- BaAg$_2$ZrF$_8$ [P2/m]: DFT-r2SCAN hydrostatic pressure coefficient of the energy gap 3.0 meV/GPa, calculated dE_g/d ln V -0.10 eV, calculated V(∂E$_g$^dir/∂V) -0.14 eV, inverse volume compressibility 34.5 GPa
- LiMnAs [P4/nmm]: DFT-r2SCAN hydrostatic pressure coefficient of the energy gap -43.4 meV/GPa, calculated dE_g/d ln V 2.08 eV, calculated V(∂E$_g$^dir/∂V) 2.13 eV, normalized volume derivative of the magnetic moment, (V/M)(dM/dV) 0.29, inverse volume compressibility 48.0 GPa
- Ba$_2$Cu$_3$F$_{10}$ [C2/m]: DFT-r2SCAN hydrostatic pressure coefficient of the energy gap 23.4 meV/GPa, calculated dE_g/d ln V -1.57 eV, calculated V(∂E$_g$^dir/∂V) -1.52 eV, normalized volume derivative of the magnetic moment, (V/M)(dM/dV) 0.02, inverse volume compressibility 67.2 GPa
- Bi$_{25}$GaO$_{39}$ [P1]: DFT-r2SCAN hydrostatic pressure coefficient of the energy gap -41.4 meV/GPa, calculated dE_g/d ln V 2.00 eV, inverse volume compressibility 48.2 GPa
- P$_4$S$_3$ [Pnma]: r2SCAN+rVV10 hydrostatic pressure coefficient of the energy gap -259 meV/GPa, calculated dE_g/d ln V 2.76 eV, calculated V(∂E$_g$^dir/∂V) 2.49 eV, inverse volume compressibility 10.6 GPa [measured: P4S3 (α, Pnma): bulk modulus = 5.9 GPa (298 K, isothermal)]
- Rb3(CO3)F [R-3c]: DFT-r2SCAN hydrostatic pressure coefficient of the energy gap 160 meV/GPa, calculated dE_g/d ln V -4.66 eV, calculated V(∂E$_g$^dir/∂V) -4.66 eV, inverse volume compressibility 29.1 GPa
- Ag$_2$Sn$_3$Se$_4$ [C2/m]: r2SCAN+rVV10 hydrostatic pressure coefficient of the energy gap -101 meV/GPa, calculated dE_g/d ln V 4.09 eV, calculated V(∂E$_g$^dir/∂V) 3.42 eV, inverse volume compressibility 40.3 GPa
- AgC6F5 [Cmcm]: r2SCAN+rVV10 hydrostatic pressure coefficient of the energy gap -48.3 meV/GPa, calculated dE_g/d ln V 0.98 eV, calculated V(∂E$_g$^dir/∂V) 0.15 eV, inverse volume compressibility 20.3 GPa
- FeInIrO$_6$ [P$\bar{3}$1c]: r2SCAN+U hydrostatic pressure coefficient of the energy gap -6.7 meV/GPa, calculated dE_g/d ln V 1.15 eV, calculated V(∂E$_g$^dir/∂V) 0.77 eV, normalized volume derivative of the magnetic moment, (V/M)(dM/dV) 0.27, inverse volume compressibility 172 GPa
- AlNSBr$_3$ [P2$_1$/c]: r2SCAN+rVV10 hydrostatic pressure coefficient of the energy gap -28.7 meV/GPa, calculated dE_g/d ln V 0.36 eV, calculated V(∂E$_g$^dir/∂V) 0.46 eV, inverse volume compressibility 12.5 GPa
- Li$_2$B$_3$O$_4$F$_3$ [P2$_1$2$_1$2$_1$]: DFT-r2SCAN hydrostatic pressure coefficient of the energy gap 112 meV/GPa, calculated dE_g/d ln V -2.93 eV, calculated V(∂E$_g$^dir/∂V) -3.49 eV, inverse volume compressibility 26.1 GPa
- I-Cu$_2$WS$_4$: r2SCAN+rVV10 hydrostatic pressure coefficient of the energy gap -83.7 meV/GPa, calculated dE_g/d ln V 2.06 eV, calculated V(∂E$_g$^dir/∂V) 1.43 eV, inverse volume compressibility 24.6 GPa